At the GGA-PBEsol level, KSr₂BiO₅ (space group Immm, #71) shows an effective mass of electrons of 0.55 m_e. According to EAM (force field), CoAg₂Cu₂ (space group I4/mmm, #139) (remark: without LO-TO splitting) has a highest phonon wavenumber at q = 0 (without LO–TO splitting) of 245 cm⁻¹. According to LDA (VWN), a neutral Au-on-Ru antisite (site 2 of 3) in Ru5AuGa6 (space group Immm) (24-atom cell) has a DOS near EF (about ±0.4 eV) of 0.286 states/eV per atom. According to GGA-PBEsol, a V_In⁰ center (site 1 of 2) in CsInF₃ (space group R3̄, #148) (supercell size: 30 atoms) has a calculated energy gap between occupied and unoccupied states of 0.000 eV.